Calculated properties

compound; case; method; remark; ¹⁷O quadrupolar coupling constant C_Q [MHz]
amorphous-phase Ga2O3; "O atom (bonded to 3 Ga; 1.53 Å from the defect) at interstitial H (charge -1; as a hydroxyl; nearest metals Ga at 2.4 Å, Ga at 2.4 Å, Ga at 2.6 Å, Ga at 2.6 Å and Ga at 2.6 Å)"; HSE06 on r2SCAN geometries; "such values missed their lab check; a learned potential made the glass; metals trap two of the electrons; includes a lasting rearrangement of the glass"; 4.02